{"compound": "Ba8Pd2PtIn", "space_group": "#10", "method": "r2SCAN", "heat of formation [eV atom⁻¹]": -0.5}
{"compound": "Pt8Ge", "space_group": "#139", "method": "r2SCAN", "heat of formation [eV atom⁻¹]": -0.1}
{"compound": "CsRb2Tl3Br6", "space_group": "#12", "method": "r2SCAN+rVV10", "heat of formation [eV atom⁻¹]": -1.4}
{"compound": "SrU(BO3)2", "space_group": "#148", "method": "r2SCAN+U", "heat of formation [eV atom⁻¹]": -3.2}
{"compound": "La4AlSbN", "space_group": "#63", "method": "r2SCAN+rVV10", "heat of formation [eV atom⁻¹]": -1.0}
{"compound": "TlBa2LaF8", "space_group": "#119", "method": "r2SCAN", "heat of formation [eV atom⁻¹]": -3.9}
{"compound": "Ba6AsSe2I3", "space_group": "C2/m", "method": "r2SCAN+rVV10", "heat of formation [eV atom⁻¹]": -1.9}
{"compound": "RbAg(NO3)2", "space_group": "#14", "method": "r2SCAN", "heat of formation [eV atom⁻¹]": -0.7}
{"compound": "FeC4O4·2H2O", "space_group": "#148", "method": "r2SCAN+U+rVV10", "heat of formation [eV atom⁻¹]": -0.9}
{"compound": "PtZn2", "space_group": "#71", "method": "r2SCAN", "heat of formation [eV atom⁻¹]": -0.5}
{"compound": "Hf4C2Se", "space_group": "#166", "method": "r2SCAN", "heat of formation [eV atom⁻¹]": -1.0}
{"compound": "Sc4MgIr2", "space_group": "R-3m", "method": "r2SCAN", "heat of formation [eV atom⁻¹]": -0.7}
{"compound": "C14 ZrFe2", "method": "r2SCAN", "heat of formation [eV atom⁻¹]": -0.2, "experiment": "ZrFe2 (Fd-3m): formation enthalpy -75 kJ/mol"}
{"compound": "TaMo2", "space_group": "#63", "method": "r2SCAN", "heat of formation [eV atom⁻¹]": -0.2}
{"compound": "C10H6I2", "space_group": "#9", "method": "r2SCAN+rVV10", "heat of formation [eV atom⁻¹]": 0.2}
{"compound": "Cu3Te8", "space_group": "R-3", "method": "r2SCAN+rVV10", "heat of formation [eV atom⁻¹]": 0.0}
{"compound": "Mg2NiBr6", "space_group": "#12", "method": "r2SCAN+U+rVV10", "heat of formation [eV atom⁻¹]": -1.4}
{"compound": "CsTlCl2", "space_group": "#166", "method": "r2SCAN+rVV10", "heat of formation [eV atom⁻¹]": -1.7}
{"compound": "Hg5In4Cl4", "space_group": "#12", "method": "r2SCAN+rVV10", "heat of formation [eV atom⁻¹]": -0.6}
{"compound": "CsK4Pd3F12", "space_group": "#204", "method": "r2SCAN", "heat of formation [eV atom⁻¹]": -2.2}
{"compound": "Rb4PbO3", "space_group": "Pbca", "method": "r2SCAN", "heat of formation [eV atom⁻¹]": -1.3}
{"compound": "NaGa2PaCl8", "space_group": "#10", "method": "r2SCAN+rVV10", "heat of formation [eV atom⁻¹]": -1.7}
{"compound": "In2TeCl", "space_group": "#59", "method": "r2SCAN+rVV10", "heat of formation [eV atom⁻¹]": -0.6}
{"compound": "Cu2Au8Al3", "space_group": "Cmmm", "method": "r2SCAN", "heat of formation [eV atom⁻¹]": -0.2}
{"compound": "MnFe3Ir12", "space_group": "#123", "method": "r2SCAN", "heat of formation [eV atom⁻¹]": -0.1}
{"compound": "Sc12C5N", "space_group": "#12", "method": "r2SCAN", "heat of formation [eV atom⁻¹]": -0.7}
{"compound": "CaZn3Ga2", "space_group": "#71", "method": "r2SCAN", "heat of formation [eV atom⁻¹]": -0.3}
{"compound": "Ag2SbAsS4", "space_group": "#74", "method": "r2SCAN", "heat of formation [eV atom⁻¹]": -0.1}
{"compound": "Ti6IrCu", "space_group": "#139", "method": "r2SCAN", "heat of formation [eV atom⁻¹]": -0.3}
{"compound": "Pb2SmAl3O8", "space_group": "#224", "method": "r2SCAN", "heat of formation [eV atom⁻¹]": -2.8}
{"compound": "HfWMn2", "space_group": "#225", "method": "r2SCAN", "heat of formation [eV atom⁻¹]": 0.1}
{"compound": "Al2AmBr8", "space_group": "P2/c", "method": "r2SCAN+rVV10", "heat of formation [eV atom⁻¹]": -1.5}